Computed values

formula  symmetry  functional  R(450 nm) [%]  R(550 nm) [%]  R(633 nm) [%]  R(650 nm) [%]
AgSbTeSe  Cm  r2SCAN+rVV10  48  55  60  61